{"formula": "AlTc2", "sg": "I4/mmm", "case": "(107) surface plane", "xc": "DFT (r2SCAN)", "E_vac − EF [eV]": 4.08}
{"formula": "Ru3Ge7", "sg": "Im-3m", "case": "(111) surface plane", "xc": "DFT (r2SCAN)", "E_vac − EF [eV]": 4.60}
{"formula": "Nb2V10Au3Hg", "sg": "Pmmm", "case": "(221) surface", "xc": "DFT (PBEsol)", "E_vac − EF [eV]": 4.29}
{"formula": "VCr6MnTe12", "sg": "P312", "case": "(0001) surface plane", "xc": "DFT (r2SCAN)", "E_vac − EF [eV]": 4.53}
{"formula": "Ta2TiScB8", "sg": "Pmmm", "case": "(001) surface plane", "xc": "DFT (r2SCAN)", "E_vac − EF [eV]": 3.72}
{"formula": "LuYCo2C2", "sg": "Pmmm", "case": "(012) surface", "xc": "DFT (r2SCAN)", "E_vac − EF [eV]": 3.06}
{"formula": "LiO2 (lithium superoxide)", "sg": "R-3m", "case": "(10-17) surface plane", "xc": "DFT (r2SCAN)", "E_vac − EF [eV]": 5.24}
{"formula": "ReZrN2", "sg": "Pnma", "case": "(101) surface plane", "xc": "DFT (PBEsol)", "E_vac − EF [eV]": 3.52}